We ran hybrid DFT (HSE06) on an unsaturated bond on a Ge atom bonded to three other Ge atoms, close to the interface of HfO2 on Ge(001) (distance from interface 1 0.4 Å, within Ge, upper (001) face adjoining HfO2) (remark: one site in one model) and found that its net spin moment (charge state +1) is 0.00 μB, its length of the Ge atom's shortest bond, to Ge (charge state +1) is 2.421 Å and its intrinsic atomic orbital (IAO) charge of the Ge atom (charge state +1) is 0.29 e.
When one He atom on free-standing graphene with a divacancy whose 4 rim atoms are replaced by N (physically adsorbed) is calculated with r2SCAN+rVV10, the net spin moment is 0.00 μB.
When a Si dangling bond (backed by three Si, a model of the Pb1 centre) with N in place of the Si near the interface of (001) silicon with a SiO2 overlayer (0.7 Å from interface 2 on the Si side) is calculated with hybrid DFT (HSE06) (remark: one site in one model), the net spin moment (charge state -2) is 0.00 μB, the length of the N atom's shortest bond, to Si (charge state -2) is 1.646 Å and the intrinsic atomic orbital (IAO) charge of the N atom (charge state -2) is -1.16 e.
We ran hybrid DFT (HSE06) on interstitial H near the interface of Al2O3 on Si(001) (7.9 Å into the Si from interface 2, the lower (001) face of Si against Al2O3, bonded to 2 Si at charge +1, bonded to 1 Si at charge -1) (remark: one site in one model) and found that its net spin moment (charge state -1) is 0.00 μB, its length of the H atom's shortest bond, to Si (charge state -1) is 1.672 Å and its intrinsic atomic orbital (IAO) charge of the H atom (charge state -1) is -0.23 e.
We ran hybrid DFT (HSE06) on O vacancy with added N near the amorphous Al2O3/amorphous InGaZnO4 interface (z = 5.1 Å into amorphous Al2O3, with z = 0 at interface 1) (remark: one site in one model) and found that its net spin moment (charge state +1) is 0.00 μB, its length of the N atom's shortest bond, to O (charge state +1) is 1.577 Å and its intrinsic atomic orbital (IAO) charge of the N atom (charge state +1) is -0.66 e.
When an O vacancy near the nitrided SiO2/4H-SiC interface (polar faces) (in amorphous SiO2, 5.5 Å from interface 1 (nitrided SiO2 on Si-face 4H-SiC(0001)), site bonded to 2 Si) is calculated with hybrid DFT (HSE06) (remark: one site in one model), the net spin moment (charge state 0) is 0.00 μB and the shortest distance across the vacancy, Si-Si (charge state 0) is 2.53 Å.
We ran hybrid DFT (HSE06) on tin ad-atom on a single freestanding sheet of 2H-phase WS2 (remark: such sites, shapes and spins missed their lab check) and found that its net spin moment (charge +2) is 0.0 μB, its distance from the Sn atom to its nearest neighbour, S (charge +2) is 2.65 Å, its height of the Sn atom above the sheet's outer atomic plane (charge +2) is 1.85 Å, its Bader charge of the Sn atom (charge +2) is 1.25 e, its net spin moment (charge +1) is 1 μB and its distance from the Sn atom to its nearest neighbour, S (charge +1) is 2.71 Å.
We ran hybrid DFT (HSE06) on a regular As-As bond with added H near the interface of Al2O3 on As-terminated In0.5Ga0.5As(001) (1.2 Å deep in In0.5Ga0.5As, interface 1, top As-terminated In0.5Ga0.5As(001)/Al2O3 interface) (remark: one site in one model) and found that its net spin moment (charge state +1) is 0.00 μB, its length of the H atom's shortest bond, to As (charge state +1) is 1.513 Å and its intrinsic atomic orbital (IAO) charge of the H atom (charge state +1) is 0.00 e.
When an O vacancy near the interface of orthorhombic Hf0.5Zr0.5O2(100) on amorphous SiO2 (1.9 Å into the amorphous SiO2 from interface 1, at a site bonded to 2 Si) is calculated with hybrid DFT (HSE06) (remark: one site in one model), the net spin moment (charge state +1) is 1 μB, the shortest distance across the vacancy, Si-Si (charge state +1) is 4.10 Å and the largest Hirshfeld spin of one atom, on Si (charge state +1) is 0.67 μB.
When an O vacancy with 2 N in place of 2 O beside it near the interface of amorphous SiO2 on amorphous InGaZnO4 (z = 0.8 Å into amorphous InGaZnO4, with z = 0 at interface 1) is calculated with hybrid DFT (HSE06) (remark: one site in one model), the net spin moment (charge state +3) is 1 μB and the largest Hirshfeld spin of one atom, on N (charge state +3) is 0.43 μB.
We ran hybrid DFT (HSE06) on interstitial H near the interface of pseudomorphic Si0.75Ge0.25 on Si(001) (1.3 Å into the Si0.75Ge0.25 from interface 1, bonded to 2 Si at charge +1, bonded to 1 Si at charge -1) (remark: one site in one model; its depth differs with its charge) and found that its net spin moment (charge state +1) is 0.00 μB, its length of the H atom's shortest bond, to Si (charge state +1) is 1.59 Å and its intrinsic atomic orbital (IAO) charge of the H atom (charge state +1) is -0.13 e.
We ran rev-vdW-DF2 on r2SCAN+rVV10 geometries on Br/V_C-graphene (one Br atom, single vacancy, free-standing sheet) (landing-site geometry) and found that its net spin moment is 0.87 μB.
We ran hybrid DFT (HSE06) on Ag_In in free-standing monolayer InSe (remark: such sites, shapes and spins missed their lab check) and found that its net spin moment (charge 0) is 0.0 μB, its distance from the Ag atom to its nearest neighbour, Se (charge 0) is 2.52 Å, its Bader charge of the Ag atom (charge 0) is 0.27 e, its net spin moment (charge -1) is 1 μB, its distance from the Ag atom to its nearest neighbour, Se (charge -1) is 2.64 Å and its Bader charge of the Ag atom (charge -1) is 0.13 e.
When cobalt atom replacing hafnium in a free-standing 1T-HfS2 monolayer is calculated with hybrid DFT (HSE06) (remark: such sites, shapes and spins missed their lab check), the net spin moment (charge +2) is 1 μB, the distance from the Co atom to its nearest neighbour, S (charge +2) is 2.28 Å, the Bader charge of the Co atom (charge +2) is 0.93 e, the net spin moment (charge +1) is 2 μB, the distance from the Co atom to its nearest neighbour, S (charge +1) is 2.22 Å and the Bader charge of the Co atom (charge +1) is 0.96 e.
When the H interstitial near the interfaces of a HfO2/SiO2/Si(001) gate stack (in amorphous SiO2, 1.6 Å from interface 1 (SiO2 on the top Si(001) surface), bonded to 1 Si for q = +1 and 1 Si for q = -1) is calculated with hybrid DFT (HSE06) (remark: one site in one model), the net spin moment (charge state 0) is 1 μB, the intrinsic atomic orbital (IAO) charge of the H atom (charge state 0) is 0.01 e and the largest Hirshfeld spin of one atom, on H (charge state 0) is 0.74 μB.
We ran hybrid DFT (HSE06) on substitutional defect Pt_S in an unsupported 2H-MoS2 sheet one monolayer thick (remark: such sites, shapes and spins missed their lab check) and found that its net spin moment (charge +1) is 1 μB, its distance from the Pt atom to its nearest neighbour, Mo (charge +1) is 2.58 Å, its Bader charge of the Pt atom (charge +1) is -0.36 e, its net spin moment (charge 0) is 0.0 μB, its distance from the Pt atom to its nearest neighbour, Mo (charge 0) is 2.62 Å and its Bader charge of the Pt atom (charge 0) is -0.39 e.
We ran hybrid DFT (HSE06) on O vacancy with added F near the amorphous HfO2/amorphous In3GaZn2O8 interface (z = 1.2 Å into amorphous In3GaZn2O8, with z = 0 at interface 1) (remark: one site in one model) and found that its net spin moment (charge state +1) is 0.00 μB, its length of the F atom's shortest bond, to In (charge state +1) is 2.083 Å and its intrinsic atomic orbital (IAO) charge of the F atom (charge state +1) is -0.51 e.
When free-standing graphene with a divacancy (in a periodic sheet of 70 atoms) is calculated with r2SCAN+rVV10, the net spin moment is 0.00 μB, the radius of the widest straight channel through the sheet (to the nuclei) is 1.77 Å, the out-of-plane buckling is 0.00 Å and the largest displacement of an atom as the defect relaxes is 0.34 Å.
When an As atom with a dangling bond and two back bonds to Ga near the boundary between Al2O3 and As-terminated (001) GaAs (0.7 Å deep in GaAs, interface 1, top As-terminated GaAs(001)/Al2O3 interface) is calculated with hybrid DFT (HSE06) (remark: one site in one model), the net spin moment (charge state +1) is 0.00 μB, the length of the As atom's shortest bond, to As (charge state +1) is 2.514 Å and the intrinsic atomic orbital (IAO) charge of the As atom (charge state +1) is -0.11 e.
We ran hybrid DFT (HSE06) on substitutional OH on the S site in freestanding single-layer 1T-SnS2 (remark: a carrier spreads over the cell; such sites, shapes and spins missed their lab check) and found that its net spin moment (charge 0) is 1 μB.
When an extra Ru atom in amorphous SiOₓ with x = 1.5 (charge +2, mean over cells' lowest sites) is calculated with DFT (r2SCAN) (remark: the glass is a bond-switching model), the net spin moment is 0 μB.
We ran hybrid DFT (HSE06) on a Si dangling bond (backed by three Si, a model of the Pb1 centre) with P in place of the Si near the interface of (001) silicon with a Si4O5N2 overlayer (1.1 Å from interface 2 on the Si side) (remark: one site in one model) and found that its net spin moment (charge state +2) is 0.00 μB, its length of the P atom's shortest bond, to Si (charge state +2) is 2.156 Å and its intrinsic atomic orbital (IAO) charge of the P atom (charge state +2) is -0.07 e.
When fluorine ad-atom on a free-standing SnO sheet one layer thick is calculated with hybrid DFT (HSE06) (remark: such sites, shapes and spins missed their lab check), the net spin moment (charge +1) is 0.0 μB, the distance from the F atom to its nearest neighbour, Sn (charge +1) is 1.91 Å, the height of the F atom above the sheet's outer atomic plane (charge +1) is 1.39 Å, the Bader charge of the F atom (charge +1) is -0.74 e, the net spin moment (charge 0) is 1 μB and the distance from the F atom to its nearest neighbour, Sn (charge 0) is 2.06 Å.
We ran hybrid DFT (HSE06) on an O vacancy near the interface of monoclinic HfO2(001) on amorphous SiO2 (5.9 Å into the monoclinic HfO2 from interface 1, at a site bonded to 3 Hf) (remark: one site in one model) and found that its net spin moment (charge state +1) is 1 μB, its shortest distance across the vacancy, Hf-Hf (charge state +1) is 3.41 Å and its largest Hirshfeld spin of one atom, on Hf (charge state +1) is 0.30 μB.